crystal	space group	system	theory	remark	result
MgPbSnSe₃	P3m1	-	MACE-MPA-0 (machine-learned potential)	-	shear modulus (VRH average) 22.20 GPa; aggregate Young's modulus Y (VRH) 57.99 GPa; C11 73.18 GPa; C12 32.84 GPa; C13 39.52 GPa; C33 79.86 GPa
FeRh₄ZnCd₂	P4/mmm	-	rVV10	not the ground state	electronic density of states near the Fermi level (within about 0.2 eV) 0.748 states/eV per atom; DOS spin polarization near E_F 2.05 %; shear modulus (VRH average) 45.71 GPa; aggregate Young's modulus Y (VRH) 124.8 GPa; C11 234.0 GPa; C12 90.18 GPa
BeHg₂Zn₂Se₅	R3m	-	r²SCAN+rVV10	-	direction-averaged hole mass m_h (harmonic mean) 0.183 mₑ
RbCdCl₂Br	P4/mmm	+2% axial strain in the [001] direction	r²SCAN0	-	average volume per atom 30.1 Å³ per atom
Ag2CdSnTe4	I-42m	-2% uniaxial strain along [001]	GGA-PBEsol	-	E_strain 0.940 meV/atom; uniaxial normal stress (compression negative) -0.421 GPa
CoNiCu	P3m1	-	vdW-DF-cx	-	electronic density of states near the Fermi level (within about 0.2 eV) 1.082 states/eV per atom; ⟨v_F⟩ 2.980 10⁵ m/s; DOS spin polarization near E_F -67.50 %; largest atomic spin magnetic moment 1.569 Bohr magnetons
NdPt₂SiGe	I4mm	[001]–[100] shear strain: +1.2%	MS0	-	electronic density of states near the Fermi level (within about 0.2 eV) 0.768 states/eV per atom; DOS spin polarization near E_F 0.90 %; largest atomic spin magnetic moment 2.655 Bohr magnetons
C₆H₈O₂	C2/c	under 8 GPa	PET-OMat-S+D3(BJ) (machine-learned potential)	without LO-TO splitting	top zone-centre optical mode 3191 cm⁻¹